Simulation summary

melt-quenched amorphous InGaZnO4 (quench rate 270 K/ps), O atom (bonded to 2 Ga and 1 Zn; 2.64 Å from the defect) at an O vacancy holding one H (charge +1; as H on metal; the missing O was bonded to 2 In and 1 Ga; nearest metals Ga at 1.5 Å, In at 2.2 Å, In at 2.7 Å, Ga at 3.5 Å and Ga at 3.6 Å) by r²SCAN (remark: such values missed their lab check; a learned potential made the glass) => quadrupole coupling C_Q of ¹⁷O 5.59 MHz, field-gradient asymmetry η 0.64
atomic N adsorbed on bare C54-TiSi2(001), coverage 0.64 per nm² by r2SCAN+rVV10 (remark: the thin slab distorts; the surface is metastable, as it has a lower form) => net Bader charge on the adsorbate -2.19 e, work function change on adsorption 0.08 eV, magnitude of the adsorbate's Hirshfeld spin moment 0.00 μB
EI fragmentation GaO(OH) + e⁻ → [OH]⁺ + GaO + 2e⁻ (gas phase) by B2GP-PLYP-D3(BJ)//ωB97X-D3(BJ) (remark: not checked against measurements) => thermochemical threshold energy at 0 K 16.91 eV
amorphous Si4O5N2, one N2 molecule, at one cell's lowest site, centred 3.17 Å from the nearest atom of the undisturbed glass, closest contact N to O 3.05 Å by rev-vdW-DF2 on r2SCAN+rVV10 geometries (remark: not checked against measurements; a learned potential made the glass) => solution energy (from the free gas, negative if bound) -0.27 eV
4H-SiC [P63mc], Be on Si's site, on the hexagonal site of Si, net spin 1 μB at charge -1 and 0 μB at charge -2 by DD-r2SCAN (remark: the carrier changes its orbital on the way; such barriers missed their lab check, and real ones can be far lower) => classical capture barrier from the configuration-coordinate curves (electron capture at charge -1) 0.71 eV, Marcus capture barrier (electron capture at charge -1) 0.87 eV, Marcus capture barrier (hole capture at charge -2) 0.15 eV
F dopant at the O site of amorphous In-Ga-O with cation ratio In:Ga = 3:1, Fermi energy set to the CBM, with respect to ½F2 and ½O2 by HSE (remark: a learned potential made the glass; not checked against measurements; some sites trap no further electrons) => standard deviation over sites of the formation energy (charge +1) 0.40 eV
gas-phase reaction MoCpEt(CO)3 + H2 → MoCpH(CO)3 + C2H6 by CCSD(T)//PBE0-D3(BJ) (remark: not checked against measurements; oxidative addition wasn't searched) => activation enthalpy at 298 K (one step, from separated reactants) 198.2 kJ/mol
diamond cubic Si [Fd-3m], B on Si's site next to interstitial Mn, charge +1, spin 5/2, about C3v symmetry, nucleus: Si with 4 Si at 2.35 to 2.36 Å, 4.84 Å from the atom with the most spin, mean of 3 alike by HSE (remark: the isotropic part lacks core polarization) => isotropic ²⁹Si hyperfine coupling a -3.21 MHz, axial ²⁹Si hyperfine coupling b (A∥ = a + 2b) -0.69 MHz
Al(EtCp)(CH3)2 adsorbed on Al-terminated RuAl(100) by rev-vdW-DF2 => zero-point energy change on adsorption -0.06 eV, net Bader charge on the adsorbate -1.67 e, work function change on adsorption (one adsorbate per 1.61 nm²) 0.04 eV, highest harmonic wavenumber of the adsorbate 3056 cm-1
Ru(C2H4)* → Ru* + C2H4* on the Ru(10-15) surface by harmonic transition-state theory on rev-vdW-DF2 (remark: this method missed its lab check on barriers; no saddle was found on the path) => log10 of the forward rate constant in s⁻¹ (200 °C) 10.9, log10 of the forward rate constant in s⁻¹ (300 °C) 11.4, log10 of the forward rate constant in s⁻¹ (400 °C) 11.7, log10 of the backward rate constant in s⁻¹ (300 °C, per site at unit coverages) 11.0
Σ3 [1-10] asymmetric tilt grain boundary with boundary planes (11-1) and (-1-15) in bcc Nb by r²SCAN (remark: not checked against measurements) => work of separation to the crystal's plain, relaxed faces 4.57 J/m², work of cleaving the perfect crystal on the boundary's planes 5.07 J/m²
gaseous Ti(NMe2)2(OH)⁺, singlet, cation of: bis(dimethylamido)(hydroxo)titanium by ωB97X-D3(BJ) => Hirshfeld charge on the Ti atom 0.81 e, least positive Hirshfeld charge on one dimethylamido ligand 0.13 e, most positive Hirshfeld charge on one dimethylamido ligand 0.16 e, Hirshfeld charge on the hydroxo ligand -0.11 e
zincblende AsGa [No. 216], interstitial carbon atom, charge 0, spin 1, about Cs symmetry, nucleus: As with 1 C at 1.84 Å and 2 Ga at 2.41 Å, 1.84 Å from the atom with the most spin by r2SCAN on HSE06 geometries => quadrupole coupling eQVzz/h of ⁷⁵As 76.4 MHz, net spin on the atom (in its Voronoi cell) 0.618 electrons
CH2CO adsorbed on the Mo (111) facet by detailed balance with unit sticking on RPBE//rev-vdW-DF2 (remark: the same calculation in rev-vdW-DF2 missed its lab check on binding energies) => log10 of the desorption rate constant in s⁻¹ (200 °C) -2.0, log10 of the desorption rate constant in s⁻¹ (300 °C) 1.4, log10 of the desorption rate constant in s⁻¹ (400 °C) 3.7
gas-phase reaction CoCp(CO)2 + Si(CH3)(OSiH3)3 → Co(CH3)(CO)2 + Si(OSiH3)3(cyclo[CHCHCHCHCH]), second reactant: a molecular model of a methyl; surface modeled: a low-k organosilicate by PW6B95-D3(BJ)//ωB97X-D3(BJ) (remark: not checked against measurements) => activation enthalpy at 298 K (from separated reactants, triplet path) 237.0 kJ/mol
H elimination from cyclo[C(CH3)(SiH3)CHCHCHCH]* to give cyclo[C(CH3)(SiH2)CHCHCHCH]* + H* on the Si-terminated (011) face of PtSi (b < a < c) by r2SCAN+rVV10//rev-vdW-DF2 (remark: the same calculation in rev-vdW-DF2 missed its lab check; the barrier may be too low, as DFT didn't follow the whole path) => activation barrier from the adsorbed reactant 0.34 eV, energy of the transition state relative to the gas-phase reactant -1.85 eV